With PET-OMat-S (machine-learned potential), we obtain for MnPb2 in I4/mcm, #140 (remark: not the ground state) a compression modulus of 43 GPa.
Calculations on ordered CaRu2GeAs0.5P0.5 in Amm2, #38 with PBEsol yield a compression modulus of 123 GPa.
With PBEsol, we obtain for ordered CdSn0.5Ge0.5P2 in I-4, #82 a compression modulus of 69 GPa.
Calculations on MgCu2Sn in P4/mmm, #123 with PBEsol yield a compression modulus of 90 GPa.
With rigid-ion Morse (force field), we obtain for Ti2GeO6 in P-31m, #162 a compression modulus of 239 GPa.
Calculations on InAsO2 in R-3m, #166 with HSE06 yield a compression modulus of 141 GPa.
Calculations on Sc2NiBi in Amm2 with PBEsol yield a compression modulus of 87 GPa.
With PET-OMAD-S (machine-learned potential), we obtain for WAu5 in Cmmm, #65 a compression modulus of 191 GPa.
With PBEsol, we obtain for RuIrNiAl3 in P3m1, #156 a compression modulus of 212 GPa.
Calculations on Ca3Zn2P4 in C2/m, #12 with MACE-MPA-0 (machine-learned potential) yield a compression modulus of 59 GPa.
With LDA+U, we obtain for CuAl2AsSe2 in I-4m2 a compression modulus of 76 GPa.
With PBEsol, we obtain for MgInF6 in Fm-3m a compression modulus of 68 GPa.
With PBEsol, we obtain for LiScIrSb in F-43m, #216 a compression modulus of 132 GPa.
With HSE06, we obtain for Ru2AlGa in P4/mmm a compression modulus of 229 GPa.
Calculations on Ta2GaC in R-3m, #166 with PBEsol yield a compression modulus of 197 GPa.
Calculations on ordered Mg0.5Zn0.25Hg0.25S in P-42m, #111 with PBEsol yield a compression modulus of 63 GPa.
With PBEsol, we obtain for NaSr2AgCl6 in R3, #146 a compression modulus of 28 GPa.
With PET-OMat-S (machine-learned potential), we obtain for Pd2AgSn2 in P3m1 a compression modulus of 96 GPa.
Calculations on Ga6AlSb7 in I-4m2, #119 with PBEsol yield a compression modulus of 52 GPa.
Calculations on MgTi2Pd3 in P4/mmm with PBEsol yield a compression modulus of 141 GPa.
With PBEsol, we obtain for Sc2In3Ga3N8 in P3m1 a compression modulus of 153 GPa.
Calculations on HfVGe2 in Imm2, #44 with PBEsol yield a compression modulus of 129 GPa.
With MACE-MPA-0 (machine-learned potential), we obtain for La2CuSi in Pmmm, #47 (remark: doubtful: it relaxed to a cell whose proportions differ from the given one's by over 8%) a compression modulus of 47 GPa.
Calculations on ScPO4 in P21/c with PET-MAD-S 1.6+D3(BJ) (machine-learned potential) yield a compression modulus of 218 GPa.
Calculations on ordered Cd0.25Mg0.5Zn0.25Se0.25Te0.75 in Amm2, #38 with PBEsol yield a compression modulus of 41 GPa.
Calculations on Cu2Ir in Cmcm, #63 with PBEsol yield a compression modulus of 217 GPa.
Calculations on Y2Si in I4/mcm, #140 with PBEsol yield a compression modulus of 67 GPa.
With MACE-MPA-0 (machine-learned potential), we obtain for Zr3Ru3Ir3AlIn2 in Imm2, #44 a compression modulus of 195 GPa.
With PBEsol, we obtain for HfTaNbCu in F-43m, #216 a compression modulus of 166 GPa.
Calculations on BaHfBi2 in R-3m, #166 with PBEsol yield a compression modulus of 49 GPa.
With PET-OMat-S (machine-learned potential), we obtain for SnSi11 in P-4m2, #115 a compression modulus of 81 GPa.
With PBEsol, we obtain for La7In in Fm-3m, #225 a compression modulus of 35 GPa.